Calculated properties

- In6Se5S, 2D form, +2% uniaxial strain along a shortest lattice vector, other dimensions held: DFT (PBEsol) (remark: doubtful) hole mass (harmonic mean over directions) 3.460 m_e